Simulation summary

crystal, system, theory, result
transition state in the aqueous cleavage of the B-F bond of [BF3-F]⁻ by water (helped by HF), "3 further explicit waters, etchant at 1 mol/L, direct path with no adduct; at this point: B-O forms, B-F breaks and 3 H transfers", B3LYP-D4/C-PCM, "distance between the central B and the leaving F 2.306 angstrom; imaginary-mode frequency νi (magnitude) 238 1/cm; r(B–O, forming) 2.406 angstrom; angle of the bond being formed to the leaving-group bond 178 deg"
post-reaction complex of the ligand exchange WH2(O)F2 + BH3 → WH3(O)F + BH2F in the gas phase, total electron spin 0, ωB97X-V, B-F bond distance (bond that forms during the reaction) 1.35 angstrom; B-F MBO (bond formed on reaction) 1.16